First-principles data

At the RPBE on r2SCAN+rVV10 geometries level, a shorted capacitor of polar (Pca21) Hf0.5Zr0.5O2 (001) between RuAl(110) electrodes (8 cation planes thick, ordered alloy, CsCl-type RuAl strained to fit the film, abrupt single-domain model, polarization counted from cubic fluorite, with 1 O removed for each outermost cation at its top interface) (remark: not checked against measurements; a band edge may be pinned at the Fermi level; such voltages were far off in lab checks, mostly with the wrong sign) shows a built-in potential at zero displacement field (top minus bottom electron barrier) of -0.68 V.
According to PBEsol on r2SCAN+rVV10 geometries, a shorted capacitor of wurtzite Al0.67Sc0.33N (0001) between Ti-ended TiN(111) electrodes (8 cation planes thick, ordered alloy with zigzag chains of the rarer cation, rock-salt TiN strained to fit the film, abrupt single-domain model, with Nb in place of the metal of the electrode's first plane at its top interface) (remark: not checked against measurements; the electrode is strained by up to 5.6%; such voltages were far off in lab checks, mostly with the wrong sign) has a built-in potential at zero displacement field (top minus bottom electron barrier) of -0.04 V.
According to RPBE on r2SCAN+rVV10 geometries, an orthorhombic (Pca2_1) Hf₀.₅Zr₀.₅O₂(001) ferroelectric capacitor with W(110) electrodes at zero bias (8 cation planes thick, ordered alloy, bcc W strained to fit the film, abrupt single-domain model, polarization counted from cubic fluorite, with Ta in place of all the outermost cations and 1/2 O added for each outermost cation at its top interface) (remark: not checked against measurements; such voltages were far off in lab checks, mostly with the wrong sign) has a built-in potential at zero displacement field (top minus bottom electron barrier) of -0.10 V.
According to r2SCAN+rVV10, a short-circuited metal-insulator-metal stack (metal: Pt(111), insulator: wurtzite Al₀.₆₇Sc₀.₃₃N(0001)) (8 cation planes thick, ordered alloy with zigzag chains of the rarer cation, fcc Pt strained to fit the film, abrupt single-domain model, with Ru in place of the metal of the electrode's first plane at its top interface) (remark: not checked against measurements; an electrode reconstructed; such voltages were far off in lab checks, mostly with the wrong sign) has a built-in potential at zero displacement field (top minus bottom electron barrier) of -0.29 V.
At the r2SCAN+rVV10 level, a shorted metal-ferroelectric-metal structure of Pca2_1 Hf₀.₅Zr₀.₅O₂(001) with O-terminated IrO₂(100) as top and bottom electrodes (8 cation planes thick, ordered alloy, rutile IrO2 strained to fit the film, abrupt single-domain model, polarization counted from cubic fluorite, with 1 O added for each outermost cation at its top interface) (remark: not checked against measurements; carriers spilled into the film in r2SCAN+rVV10, so barriers and fields reflect a pinned band edge, not the interface; such voltages were far off in lab checks, mostly with the wrong sign) shows a built-in potential at zero displacement field (top minus bottom electron barrier) of 1.86 V.
At the PBEsol on r2SCAN+rVV10 geometries level, a shorted metal-ferroelectric-metal structure of Pca2_1 Hf₀.₅Zr₀.₅O₂(001) with Ti-terminated TiN(111) as top and bottom electrodes (8 cation planes thick, ordered alloy, rock-salt TiN strained to fit the film, single domain, polarization counted from cubic fluorite, with Ga in place of all the outermost cations and 1/2 O removed for each outermost cation at its top interface) (remark: not checked against measurements; an interface reacted; such voltages were far off in lab checks, mostly with the wrong sign) shows a built-in potential at zero displacement field (top minus bottom electron barrier) of 1.29 V.
According to PBEsol on r2SCAN+rVV10 geometries, an orthorhombic (Pca2_1) Hf₀.₅Zr₀.₅O₂(111) ferroelectric capacitor with Ru(0001) electrodes at zero bias (6 cation planes thick, ordered alloy, hcp Ru strained to fit the film, abrupt single-domain model, polarization counted from cubic fluorite, with Mo in place of the metal of the electrode's first plane at its top interface) (remark: not checked against measurements; such voltages were far off in lab checks, mostly with the wrong sign) has a built-in potential at zero displacement field (top minus bottom electron barrier) of -0.55 V.